DFT results

Task: estimate the HSE06 hybrid DFT result for a Ni_Y^{0} center in hexagonal GaNi2Y [P63/mmc] (32-atom simulation cell, with respect to the elemental phases) (remark: doubtful: it includes the strain energy of another functional's geometry).
Answer: defect formation energy 3.72 eV

Task: estimate the GAM result for a Vac_Br^{0} center (site 2 of 2) in monoclinic titanium dibromide [C2/m] (36-atom host supercell, Ti-rich regime) (remark: doubtful: it includes the strain energy of another functional's geometry).
Answer: defect formation energy 1.40 eV

Task: estimate the HSE06 hybrid DFT result for a neutral Sr vacancy in Ba2Sr6Au [Fm-3m] (36-atom cell, from the pure elements) (remark: doubtful: it includes the strain energy of another functional's geometry).
Answer: defect formation energy 1.30 eV

Q: What does DFT (PBEsol) give for a neutral Mg vacancy (next to 8 Mg and 4 Pt) in Mg5Pt2 [P-1] (28-atom cell, Pt-rich)?
A: The defect formation energy is 0.78 eV.

Q: What does r2SCAN+D4 give for an Ar_i^{0} center in monoclinic ordered Ba0.75Ca0.25Te [P2/c] (32-atom simulation cell, with respect to the elemental phases) (remark: doubtful: it includes the strain energy of another functional's geometry)?
A: The defect formation energy is 1.99 eV.

Q: What does DFT (PBEsol) give for a Si_i^{0} center in monoclinic PtZrSi2 [P21/m] (32-atom simulation cell, with respect to the elemental phases)?
A: The defect formation energy is 3.37 eV.

Task: estimate the DFT (PBEsol) result for a Vac_Sr^{0} center (site 2 of 2) in monoclinic LaSr2NaS4 [P2/m] (32-atom simulation cell, with respect to the elemental phases).
Answer: defect formation energy 7.37 eV

Q: What does HSE06 hybrid DFT give for an Al_Ti^{0} center in tetragonal Al6CrTi [P4/mmm] (32-atom simulation cell, with respect to the elemental phases) (remark: doubtful: it includes the strain energy of another functional's geometry)?
A: The defect formation energy is 2.85 eV.

Task: estimate the MACE-MPA-0 (machine-learned potential) result for a neutral Si-on-Ge antisite in GeSi7 [Pmn21] (32-atom cell, Si-rich).
Answer: defect formation energy -0.01 eV

Q: What does r2SCAN meta-GGA give for a Pt_P^{0} center in triclinic PtSc6P2Se3 [P-1] (36-atom simulation cell, with respect to the elemental phases)?
A: The defect formation energy is 1.46 eV.

Task: estimate the HSE06 hybrid DFT result for a Vac_S^{0} center (site 4 of 6) in trigonal Zn4CdMgS6 [P3m1] (36-atom simulation cell, with respect to the elemental phases).
Answer: defect formation energy 4.17 eV

Q: What does WC give for a neutral H interstitial in Ti3AuAl2 [P4/mmm] (24-atom cell, from the pure elements) (remark: doubtful: it includes the strain energy of another functional's geometry)?
A: The defect formation energy is -0.27 eV.

Task: estimate the SevenNet-0 (machine-learned potential) result for a Si_i^{0} center in trigonal AgRbSiF6 [P312] (27-atom simulation cell, with respect to the elemental phases).
Answer: defect formation energy 2.54 eV

Q: What does BLYP give for a Vac_Si^{0} center in cubic potassium hexahydridosilicate [Fm-3m] (36-atom simulation cell, with respect to the elemental phases)?
A: The defect formation energy is 1.84 eV.

Q: What does vdW-DF3-opt2 give for a Ga_i^{0} center in monoclinic ordered Ga0.5Al0.5As [Pm] (48-atom simulation cell, with respect to the elemental phases) (remark: doubtful: it includes the strain energy of another functional's geometry)?
A: The defect formation energy is 2.79 eV.

Task: estimate the MACE-MPA-0 (machine-learned potential) result for a Zr_Ti^{0} center (site 2 of 3) in tetragonal ordered Zr0.25Ti0.75Fe [P4/mmm] (32-atom simulation cell, with respect to the elemental phases).
Answer: defect formation energy 0.41 eV

Q: What does HSE06+D3(BJ) give for a Sb_i^{0} center in paraelectric antimony sulfoiodide [Pnma] (24-atom simulation cell, with respect to the elemental phases) (remark: doubtful: it includes the strain energy of another functional's geometry)?
A: The defect formation energy is 2.76 eV.

Task: estimate the HSE06 hybrid DFT result for a Vac_Sr^{0} center (site 1 of 2) in monoclinic Sr6SeTe5 [C2/m] (36-atom simulation cell, with respect to the elemental phases) (remark: doubtful: it includes the strain energy of another functional's geometry).
Answer: defect formation energy 6.79 eV

Task: estimate the BEEF-vdW result for a Pd_Ag^{0} center (site 1 of 2) in tetragonal CuAg3Pd12 [P4/mmm] (32-atom simulation cell, with respect to the elemental phases) (remark: doubtful: it includes the strain energy of another functional's geometry).
Answer: defect formation energy 0.04 eV

Task: estimate the HSE06 hybrid DFT result for a Si_Mg^{0} center in tetragonal NiMgSi [I4/mmm] (30-atom simulation cell, with respect to the elemental phases) (remark: doubtful: it includes the strain energy of another functional's geometry).
Answer: defect formation energy 0.84 eV

Q: What does r2SCAN meta-GGA give for a neutral H interstitial in WMo3Se7Te [Pm] (24-atom cell, from the pure elements) (remark: doubtful: it includes the strain energy of another functional's geometry)?
A: The defect formation energy is 1.09 eV.

Task: estimate the HSE06 hybrid DFT result for a Vac_Bi^{0} center (next to 3 I, 2 S and 1 Te) in a sheet of Bi2STeI2 (36-atom simulation cell, with respect to the elemental phases).
Answer: defect formation energy 2.24 eV

Task: estimate the HSE06 hybrid DFT result for a Vac_Nb^{0} center (site 3 of 5) in orthorhombic WNb11 [Immm] (36-atom host supercell, Nb-rich regime) (remark: doubtful: it includes the strain energy of another functional's geometry).
Answer: defect formation energy 3.75 eV

Task: estimate the HSE06 hybrid DFT result for a Vac_Pt^{0} center in trigonal Al3CuNiPt [P3m1] (36-atom simulation cell, with respect to the elemental phases) (remark: doubtful: it includes the strain energy of another functional's geometry).
Answer: defect formation energy 2.60 eV